Computed values

1. LaH3 in Fm-3m: r²SCAN energy of formation -0.67 eV per atom
2. Cu$_2$CoAlO$_4$ in #164: r²SCAN energy of formation -1.70 eV per atom